Calculated properties

pristine W(110), MoCl5 adsorbed on a full inhibitor layer of N,N-dimethylaniline (bound by PhNMe2 → C8H10N* + ½ H2; 2.0 per nm²), less one molecule per cell,, in-plane cell area 1.48 nm²; r2SCAN+rVV10; nearest-neighbor distance from the molecule's Cl to surface W 2.52 angstrom; nearest-neighbor distance from the molecule's Mo to surface W 2.53 angstrom; Δz of the precursor's Mo from the undisturbed layer's top heavy atom, positive above it -1.0 angstrom; net Bader charge on the adsorbed molecule -1.97 e